Calculated properties

- copper [Fm-3m, no. 225], O-S pair (interstitial O and S on Cu's site), separated by 3.85 Å, 1 host atom adjacent to both, 6 Cu around O, 108-site supercell: r2SCAN (remark: not checked against measurements) pair binding energy (positive when binding is favorable) -0.001 eV
- 1T-ZrS$_2$ monolayer, free-standing, with one top-side S point vacancy and one Pt atom: rev-vdW-DF2 on r²SCAN+rVV10 geometries (remark: the same calculation in r2SCAN+rVV10 missed its lab check) binding strength at the deepest site, measured from the isolated atom (positive if bound) 6.63 eV, saddle-point energy for permeation relative to the free atom -4.19 eV, most favourable site energy, adatom on the perfect sheet taken as zero -1.67 eV, transition-state energy of through-layer migration, adatom on the pristine layer as reference 0.76 eV
- one Al atom on free-standing monolayer 1T-HfSe2 with one Se vacancy in the upper face: r²SCAN+rVV10 (remark: this method missed its lab check) binding strength at the deepest site, measured from the isolated atom (positive if bound) 2.63 eV, saddle-point energy for permeation relative to the free atom -1.03 eV, energy at the most stable site relative to bulk Al 1.10 eV, transition-state energy for passing through the sheet, relative to bulk Al 2.70 eV, most favourable site energy, adatom on the perfect sheet taken as zero -0.37 eV, transition-state energy of through-layer migration, adatom on the pristine layer as reference 1.24 eV
- copper dialuminide [I4/mcm, no. 140], O-O pair (interstitial O), O atoms separated by 4.83 Å in a θ-phase supercell of 96 sites, each next to 4 Al, no host atom adjacent to both: PBEsol on rescaled r²SCAN geometries (remark: not checked against measurements) pair binding energy (positive when binding is favorable) -0.040 eV
- single Al atom on free-standing monolayer 1H-MoTe$_2$ with a single Mo vacancy: HSE06+rVV10 on r²SCAN+rVV10 geometries (remark: the same calculation in r2SCAN+rVV10 missed its lab check) binding strength at the deepest site, measured from the isolated atom (positive if bound) 5.78 eV, most favourable site energy, adatom on the perfect sheet taken as zero -4.03 eV
- Pd adatom on suspended single-layer 1H-MoS$_2$ with a single Re_Mo substitution: r²SCAN+rVV10 (remark: this method missed its lab check) binding strength at the deepest site, measured from the isolated atom (positive if bound) 2.67 eV, saddle-point energy for permeation relative to the free atom 2.04 eV, energy at the most stable site relative to bulk Pd 1.77 eV, transition-state energy for passing through the sheet, relative to bulk Pd 6.48 eV, most favourable site energy, adatom on the perfect sheet taken as zero -0.02 eV, transition-state energy of through-layer migration, adatom on the pristine layer as reference 4.69 eV
- one Cu atom on free-standing monolayer 1H-WSe2 with one W vacancy: HSE06+rVV10 on r²SCAN+rVV10 geometries (remark: the same calculation in r2SCAN+rVV10 missed its lab check) binding strength at the deepest site, measured from the isolated atom (positive if bound) 4.76 eV, saddle-point energy for permeation relative to the free atom -4.66 eV, most favourable site energy, adatom on the perfect sheet taken as zero -3.84 eV, transition-state energy of through-layer migration, adatom on the pristine layer as reference -3.74 eV
- Zr adatom on a free-standing 1H-TaS$_2$ monolayer containing a single top-layer S vacancy: rev-vdW-DF2 (remark: the same calculation in r2SCAN+rVV10 missed its lab check) binding strength at the deepest site, measured from the isolated atom (positive if bound) 6.82 eV, saddle-point energy for permeation relative to the free atom -4.51 eV, energy at the most stable site relative to bulk Zr -0.47 eV, transition-state energy for passing through the sheet, relative to bulk Zr 1.85 eV, most favourable site energy, adatom on the perfect sheet taken as zero 0.65 eV, transition-state energy of through-layer migration, adatom on the pristine layer as reference 2.97 eV